With r2SCAN+rVV10, we obtain for Hg3Se2Cl2 (I2_13) a shear modulus of 6 GPa and a Young's modulus of 17 GPa.